| Compound | Symmetry | Case | Method | Remark | Result |
|---|---|---|---|---|---|
| hexagonal La2O3(0001) hydroxylated to 10.0 OH groups/nm² | - | surface O atom (bonded to H and 2 La, and to Mo of the adsorbate; donating an H bond to O; 0.3 Å below the adsorbate-free surface's top heavy atom) beside the adsorbed product of the step O-H* + MoO2Cl2 → O-MoO2Cl* + HCl, θ = 0.83 nm⁻² | r2SCAN on r2SCAN+rVV10 geometries | one of several forms of this termination; the surface is metastable, as it has a lower form; the product may have lower forms; a little less sure, as it converged slowly | O Bader charge (core-hole state, incl. hole charge) -0.86 e |
| amorphous InGaZnO4 with a low mass density of 5.53 g cm⁻³ | - | O atom (bonded to 2 In and 1 Zn; 3.18 Å from the defect) at interstitial H (charge +1; as a hydroxyl; nearest metals Zn at 2.3 Å, Ga at 2.5 Å, In at 2.6 Å, Zn at 2.8 Å and In at 2.9 Å) | HSE06 on r2SCAN geometries | such values missed their lab check; a learned potential made the glass | ¹⁷O quadrupolar coupling constant C_Q 4.92 MHz |
| MeOH adsorbed on fluorinated β-Ga2O3(010), with 2.9 terminal F and 8.7 bridging F per nm² | - | 0.73 intact molecules per nm² | rev-vdW-DF2//r2SCAN+rVV10 | not checked against measurements; the surface is metastable, as it has a lower form | adsorption energy (negative if bound) -1.61 eV |
| one Cu atom on free-standing graphene with a single C vacancy under 6% biaxial tensile strain | - | - | r2SCAN+rVV10 | this method missed its lab check | −ΔE_ads at the most stable site, relative to the free atom 5.49 eV; transition-state energy relative to the isolated atom, for passage through the sheet -5.27 eV; energy at the most stable site relative to bulk Cu -1.35 eV; energy at the through-sheet saddle point with respect to bulk copper -1.14 eV; most favourable site energy, adatom on the perfect sheet taken as zero -4.60 eV; energy difference between the penetration transition state and an adatom on the pristine sheet, positive if the transition state is higher -4.39 eV |
| Σ3 (11-1)/(-1-15)[1-10] asymmetric tilt grain boundary in L12 Al3Sc | - | - | RPBE | not checked against measurements | grain boundary energy 0.710 J/m² |
| gaseous HfCpCl | - | name: chloro(cyclopentadienyl)hafnium | ωB97M-V//ωB97X-D3(BJ) | not checked against measurements; a ground state's spin is unsure; spin-contaminated | IE_v 6.79 eV; adiabatic IP 6.56 eV; E(neutral) − E(anion) with both at the neutral equilibrium geometry 0.58 eV; adiabatic electron affinity (AEA) 0.61 eV |
| P42/nmc tetragonal Hf0.5Zr0.5O2:(Gd,F), Gd on 3.12% of cation sites, F on 1.56% of anion sites | - | zero stress, one Zr16Hf15GdO63F special quasirandom structure (SQS) | DFT-LDA | not checked against measurements | mean high-frequency relative permittivity 5.36 |
| Si(111) whose top-layer Si atoms each carry one H | - | etch step (*Si)GeH3 + HF(g) → *SiH + GeH3F(g) (HF breaking the last Ge-Si back bond), 1.15 nm² slab cell | HSE06-D3(BJ)//r2SCAN+rVV10 | r2SCAN+rVV10 missed its lab check on barriers | activation barrier relative to the adsorbed state 2.03 eV; energy of the TS referenced to the separated reactants 1.88 eV; reverse barrier height referenced to the adsorbed products 1.86 eV |
| clean Ru(0001) | - | reaction Hf(NMe2)4 → Hf(NMe2)3* + NMe2* (Hf(NMe2)4 = tetrakis(dimethylamido)hafnium) at a full inhibitor layer of ethanol (bound by EtOH → C2H5O* + ½ H2; 5.7 per nm²), less one molecule per cell,, in-plane cell area 1.57 nm² | rev-vdW-DF2//r2SCAN+rVV10 | not checked against measurements; an unconfirmed saddle; the inhibitors move aside, over an unknown barrier | transition-state energy referenced to the reactants at infinite separation 0.98 eV; activation energy from the adsorbed state 1.25 eV; TS energy on the inhibited surface relative to that on the uninhibited surface, each at its best site 3.54 eV |
| orthorhombic ZrPdSb | Pnma, orthorhombic | r2SCAN-optimized geometry with lattice parameters b < a < c | LAK + Boltzmann transport with a constant mean free path | the same calculation in r2SCAN missed its lab check | 295 K ordinary Hall coeff. (low field, B along a, − for electrons, + for holes) 11.5 ×10⁻¹⁰ m³/C; ordinary Hall effect (OHE) coefficient in a weak b-axis magnetic field at 295 K (negative for electrons) 6.39 ×10⁻¹⁰ m³/C; low-field ordinary Hall coefficient RH at 295 K for B ∥ c 7.62 ×10⁻¹⁰ m³/C; directionally averaged low-field Hall coefficient R0 at T = 295 K 8.52 ×10⁻¹⁰ m³/C |
| (10-10) surface of fluorinated wurtzite-type ZnO, 11.9 F atoms/nm² | - | reaction Zn* + F* + SiH4(g) → ZnH* + SiH3F(g) at a top Zn atom (originally bonded to 4 F and 1 O), 1.34 nm² slab cell | HSE06-D3(BJ)//r2SCAN+rVV10 | not checked against measurements; a state may be metastable; the surface is metastable, as it has a lower form | reaction energy for uptake of the ligand -0.09 eV |
| the reaction NiCl2* + SiI3* → NiCl* + SiClI3* on Ni/Si-terminated NiSi(111) | - | - | r2SCAN+rVV10//rev-vdW-DF2 | the same calculation in rev-vdW-DF2 missed its lab check; further bonds break past the saddle; the top lies below the separated reactants or products | Ea relative to separately adsorbed reactants 0.42 eV |
| isolated Sb atom on a suspended pristine 1H-WS2 monolayer | - | - | HSE06+rVV10 on r2SCAN+rVV10 geometries | the same calculation in r2SCAN+rVV10 missed its lab check | −ΔE_ads at the most stable site, relative to the free atom 0.28 eV; transition-state energy relative to the isolated atom, for passage through the sheet 7.30 eV |
| bare, unpassivated (110) RuAl | - | surface Ru atom (bonded to 6 Al and 4 Ru, and to N of the adsorbate; 0.2 Å above the adsorbate-free surface's top heavy atom) beside intact adsorbed HNEt2, θ = 1.00 nm⁻² | PBEsol ΔSCF on r2SCAN+rVV10 geometries | its lab check passed, but had no case like this | ruthenium 3d5/2 core-electron binding energy shift (ΔCEBE) from the same level in the substrate 0.17 eV |
| non-crystalline TiO2 with 4.1 surface OH groups per square nanometer | - | tetrakis(dimethylamido)hafnium adsorbed, in-plane cell area 1.46 nm² | transition-state theory on rev-vdW-DF2//r2SCAN+rVV10 | not checked against measurements; one patch of a glass that a learned potential made | activation energy of non-dissociative desorption at 250 °C (Arrhenius) 1.82 eV; decadic logarithm of the molecular desorption rate constant in s⁻¹ at 150 °C 2.9; decadic logarithm of the molecular desorption rate constant in s⁻¹ at 250 °C 7.0; decadic logarithm of the molecular desorption rate constant in s⁻¹ at 350 °C 9.8; decadic logarithm of the molecular desorption rate constant in s⁻¹ at 450 °C 11.8 |
| Mo(NH2)Br4*-to-Mo(HBr)(NH)Br3* conversion on Mo/N-terminated beta-Mo2N(001) | - | - | rev-vdW-DF2 | - | N-H bond length in the transition state (breaking bond) 1.73 angstrom; Br···H distance in the TS geometry (bond making) 1.53 angstrom; imaginary frequency of the transition state (magnitude, rigid slab) 219 cm^-1; total net Bader charge of the adsorbed species in the TS geometry -1.21 e; ZPE(TS) − ZPE(reactant state) -0.22 eV |
| HCOOH on Cl/Mo(110) at an Cl precoverage of 8.9 atoms/nm² | - | slab cell with a surface area of 1.12 nm² | RPBE//rev-vdW-DF2 | the same calculation in rev-vdW-DF2 missed its lab check on clean surfaces | adsorption energy E_ads (negative = bound) 0.09 eV |
| gas-phase dissociative ionization e⁻ + MoCp(OMe) → Mo(OMe)⁺ + Cp + 2 e⁻ | - | - | PBE0-D3(BJ)//ωB97X-D3(BJ) | not checked against measurements | thermodynamic energy threshold E_thr at 0 K 11.24 eV |
| one Pd atom on free-standing monolayer h-BN with a divacancy | - | where it lands | r2SCAN+rVV10 | - | Bader partial charge of palladium 0.16 e; Hirshfeld magnetic moment of Pd 0.80 μ_B; N↑ − N↓ 2 μ_B; nearest-neighbour Pd–N distance 2.06 angstrom; nearest-neighbour Pd–B distance 2.08 angstrom |
| GaF3 in amorphous form | - | reaction Ga* + 3 F* + 2 Sn(acac)2(g) → Ga vacancy + GaF(acac)2(g) + 2 SnF(acac)(g) at a top Ga atom (originally bonded to 5 F), 1.39 nm² slab cell | r2SCAN+rVV10 | this method missed its lab check on which materials etch; one site of one small amorphous model | overall reaction energy, normalized per atom removed 1.52 eV |
| isolated neutral F–Os diatomic system | - | lowest-energy state found, zero impact parameter, as a function of c.m. collision energy | scalar-relativistic ωB97M-V | not checked against measurements | distance of closest approach at 300 eV 0.699 angstrom; distance of closest approach at 1000 eV 0.500 angstrom; distance of closest approach at 3000 eV 0.3414 angstrom |
| (-111) facet of monoclinic HfO2 bearing 2.3 terminal and 6.9 bridging chlorine atoms per square nanometer | - | reaction Cl* + MoOCl4 → MoOCl5* (bound by one of its O in the place of that Cl), A = 1.31 nm², P = 10 Pa | transition-state theory on optB88-vdW//r2SCAN+rVV10 | r2SCAN+rVV10 missed its lab check on sticking probabilities; includes the strain of a crowded layer | activation energy of the reaction from the adsorbed state, from the local Arrhenius slope at 250 °C 0.89 eV; log10 of the rate constant from the adsorbed state in s⁻¹ at 250 °C 2.9; log10 of the backward rate constant (s⁻¹) at 250 °C 8.2; log10(forward TOF / s⁻¹) at 250 °C, without the back reaction -4.1 |
| Mn5Si3-type Zr5Si3 | - | - | optB88-vdW//rev-vdW-DF2 | not checked against measurements | temperature-dependent free energy of formation evaluated at 200 °C in the harmonic approximation -0.754 eV per atom; temperature-dependent free energy of formation evaluated at 300 °C in the harmonic approximation -0.750 eV per atom; temperature-dependent free energy of formation evaluated at 400 °C in the harmonic approximation -0.745 eV per atom |
| gas-phase dissociative electron attachment e⁻ + SbHMe → SbH⁻ + CH3 | - | - | r2SCAN-D4//ωB97X-D3(BJ) | not checked against measurements | thermodynamic energy threshold E_thr at 0 K 0.82 eV |
| aqueous oxidation of the Si-Si bond of Si(SiH3)F2-SiH3 (a cluster model of silicon) by peracetic acid with HF | - | stepwise oxidation mechanism, with 3 additional explicit waters, etchant as a preformed complex at 1 M | r2SCAN-D4/SMD//B3LYP-D4 | this method missed its lab check | effective activation Gibbs energy at 25 °C (maximum rise above the lowest preceding minimum, reactants included) 29.4 kJ mol⁻¹; log10 of the Eyring rate constant per bond (s⁻¹) at 25 °C and 1 M preassociated etchant 7.6 |
| second transition state in the aqueous cleavage of the Si-O bond of Si(CH3)2-O in the ring Si(CH3)2O(SiH2O)2 (a cluster model of a low-k organosilicate) by OH⁻ | - | 3 further explicit waters, etchant at 1 mol/L, associative path; at this point: Si-O breaks | ωB97M-V/SMD//B3LYP-D4 | - | Wiberg bond index of the Si–O bond to the leaving group 0.27; partial charge on the central Si from IAO population analysis 1.65 e; IAO charge q(O) of the leaving atom -1.04 e |
| gaseous SiH2(NEtMe) | - | name: (ethylmethylamido)dihydridosilicon | CCSD(T)//ωB97X-D3(BJ) | not checked against measurements | IE_v 6.87 eV; adiabatic IP 6.16 eV; E(neutral) − E(anion) with both at the neutral equilibrium geometry 0.37 eV; adiabatic electron affinity (AEA) 1.14 eV; anion vertical electron detachment energy (VEDE) 1.94 eV |
| splitting of MoO(OH)Cl2* into MoOCl2* and OH* on the Mo5Si3(110) surface with silicon as the outermost layer | - | - | harmonic transition-state theory on r2SCAN+rVV10//rev-vdW-DF2 | the same calculation in rev-vdW-DF2 missed its lab check on barriers; the barrier may be far too high, as the path may not begin at the reactant's lowest pose; no saddle, as the path falls straight to the products | log10 kb (s⁻¹ per site, unit coverages) at 300 °C 7.7 |
| tetragonal LiPd2Tl | I4/mmm, tetragonal | crystal structure from r2SCAN | LAK + Boltzmann transport with a constant mean free path | not checked against measurements | relative resistivity change in a transverse magnetic field (orbital effect, averaged over three axes, B times mean free path of 100 T nm) 0.65 %; relative resistivity change in a transverse magnetic field (orbital effect, averaged over three axes, B times mean free path of 1000 T nm) 22 %; longitudinal Lorentz-force magnetoresistance Δρ/ρ0 (three-axis mean, B × mean free path = 100 T nm) 0.37 %; longitudinal Lorentz-force magnetoresistance Δρ/ρ0 (three-axis mean, B × mean free path = 1000 T nm) 10 % |
| amorphous multicomponent oxide with In, Ga and Zn cations in a mole ratio of 1:3:2 | - | O atom (bonded to 2 Ga and 1 Zn; 2.87 Å from the defect) at an O vacancy holding one H (charge +1; as H on metal; the missing O was bonded to 1 In, 1 Ga and 2 Zn; nearest metals Ga at 1.7 Å, Zn at 2.1 Å, Zn at 2.3 Å, In at 2.8 Å and Ga at 3.5 Å) | HSE06 on r2SCAN geometries | such values missed their lab check; a learned potential made the glass | ¹⁷O quadrupolar coupling constant C_Q 4.28 MHz |
| amorphous MoO3 with 4.1 OH/nm² (model of the native oxide on Mo) | - | reaction O-H* + MoCl5 → O-MoCl4* + HCl at a full inhibitor layer of ethanol (bound by EtOH + OH* → C2H5O* + H2O; 3.4 per nm²), less one molecule per cell,, A = 1.46 nm², P = 10 Pa | transition-state theory on rev-vdW-DF2//r2SCAN+rVV10 | not checked against measurements; a structure isn't fully relaxed; from a constrained structure, not a true saddle; its electronic state is in doubt; one patch of a glass that a learned potential made; the separated products may be too high; the top may be a constrained point on the way into the layer; with estimated vibrations | log10 of the site-normalised net rate (s⁻¹) at 250 °C, parallel reactions not considered 4.1; log10 of the site-normalised net rate (s⁻¹) at 400 °C, parallel reactions not considered 3.8; log10 of the site-normalised net rate (s⁻¹) at 550 °C, parallel reactions not considered 3.2 |
| gas-phase dissociation Ni(CO)2(PMe3) → Ni(CO)2 + PMe3 | - | - | r2SCAN-D4//ωB97X-D3(BJ) | not checked against measurements | bond cleavage energy at 0 K 1.77 eV |